DFT results

MACE-MPA-0 (machine-learned potential) run on Rb2Li2PbO4 in C2/m, no. 12 finished: formation energy per atom = -1.53 eV atom⁻¹
LAK run on FrRbK2BrCl3 in Pm, no. 6 (remark: doubtful: it includes the strain energy of another functional's geometry) finished: formation energy per atom = -2.21 eV atom⁻¹